Calculated properties

Sn3CdO4 (space group Amm2, no. 38), same cell size and shape as Sn3ZnO4
functional: DFT-LDA
D(E) averaged from about 0.2 eV below to about 0.2 eV above EF: 0.071 states/eV per atom

WNbSi2 (space group P4mm)
functional: DFT (PBEsol)
D(E) averaged from about 0.2 eV below to about 0.2 eV above EF: 0.420 states/eV per atom
mean Fermi velocity ⟨vF⟩: 4.139 10⁵ m/s
Hill-averaged shear modulus GH: 125.8 GPa
E_VRH: 316.2 GPa
elastic modulus C11: 325.1 GPa
elastic modulus C12: 134.7 GPa

Ag2CuAl4 (space group P4/mmm, no. 123)
functional: DFT (PBEsol)
D(E) averaged from about 0.2 eV below to about 0.2 eV above EF: 0.285 states/eV per atom

Ca2HfTaSb4 (space group P2/m, no. 10)
functional: HSEsol
D(E) averaged from about 0.2 eV below to about 0.2 eV above EF: 0.367 states/eV per atom
Hill-averaged shear modulus GH: 37.93 GPa
E_VRH: 95.90 GPa
Poisson's ratio (Voigt–Reuss–Hill average): 0.264
longitudinal sound velocity vl (polycrystalline): 4.004 km/s
transverse elastic wave velocity in the polycrystal: 2.267 km/s

TaAu5 (space group C2/m, no. 12), +3% isotropic strain within the (001) plane
functional: DFT (r2SCAN)
D(E) averaged from about 0.2 eV below to about 0.2 eV above EF: 0.485 states/eV per atom
strain energy: 15.63 meV per atom
half-trace of the in-plane stress tensor (compression negative): 4.549 GPa

NbRuIrCo (space group Pmmm, no. 47), 6 GPa
functional: hybrid DFT (HSE06)
D(E) averaged from about 0.2 eV below to about 0.2 eV above EF: 0.456 states/eV per atom
mean Fermi velocity ⟨vF⟩: 6.070 10⁵ m/s

Ag2PtCuAl2 (space group C2, no. 5), same cell size and shape as Ir2PtCuAl2
functional: hybrid DFT (HSE06)
D(E) averaged from about 0.2 eV below to about 0.2 eV above EF: 0.192 states/eV per atom

LaTaC2 (space group R-3m, no. 166)
functional: DFT (PBEsol)
D(E) averaged from about 0.2 eV below to about 0.2 eV above EF: 0.270 states/eV per atom
mean Fermi velocity ⟨vF⟩: 4.266 10⁵ m/s
Hill-averaged shear modulus GH: 121.3 GPa
E_VRH: 300.8 GPa
elastic modulus C11: 326.1 GPa
elastic modulus C12: 90.21 GPa

WMnAl (space group I4mm, no. 107), same cell size and shape as CrMnAl
functional: DFT-LDA
D(E) averaged from about 0.2 eV below to about 0.2 eV above EF: 0.380 states/eV per atom
mean Fermi velocity ⟨vF⟩: 3.956 10⁵ m/s

Sr3InO (space group Pm-3m, no. 221), -2% isotropic strain within the (001) plane
functional: hybrid DFT (HSE06)
D(E) averaged from about 0.2 eV below to about 0.2 eV above EF: 0.590 states/eV per atom
half-trace of the in-plane stress tensor (compression negative): -0.870 GPa

RbSrMgIn (space group F-43m), on the lattice of BaSrMgIn
functional: optB86b-vdW
D(E) averaged from about 0.2 eV below to about 0.2 eV above EF: 0.931 states/eV per atom
mean Fermi velocity ⟨vF⟩: 3.979 10⁵ m/s

Sc5Pd (space group C2/m, no. 12)
functional: DFT (r2SCAN)
D(E) averaged from about 0.2 eV below to about 0.2 eV above EF: 1.236 states/eV per atom

Mo2AsP (space group Pmn21, no. 31)
functional: DFT (PBEsol)
D(E) averaged from about 0.2 eV below to about 0.2 eV above EF: 0.531 states/eV per atom
Hill-averaged shear modulus GH: 107.1 GPa
E_VRH: 273.6 GPa
Poisson's ratio (Voigt–Reuss–Hill average): 0.277
longitudinal sound velocity vl (polycrystalline): 6.494 km/s
transverse elastic wave velocity in the polycrystal: 3.607 km/s

niobium(IV) carbide (NbC) (space group Pm-3m, no. 221)
functional: DFT (r2SCAN)
D(E) averaged from about 0.2 eV below to about 0.2 eV above EF: 1.011 states/eV per atom

TiMoSi2C4 (space group P3m1)
functional: vdW-DF2
D(E) averaged from about 0.2 eV below to about 0.2 eV above EF: 0.260 states/eV per atom
Hill-averaged shear modulus GH: 87.16 GPa
E_VRH: 223.2 GPa
elastic modulus C11: 309.1 GPa
elastic modulus C12: 104.1 GPa
elastic modulus C13: 94.32 GPa

BaWF6 (space group Fm-3m), +2% uniaxial strain along [001]
functional: vdW-DF3-opt1
remark: doubtful: the average over energy may be far from the value at the Fermi level itself, and can even change the other way
D(E) averaged from about 0.2 eV below to about 0.2 eV above EF: 1.944 states/eV per atom